| crystal | symmetry | theory | result |
|---|---|---|---|
| V<sub>4</sub>Ga<sub>2</sub>N | I4<sub>1</sub>/amd | r2SCAN | total magnetic moment per atom 0.34 μB per atom |
| GdScO3 | Pnma | HSE06 | calculated electronic band gap 6.19 eV |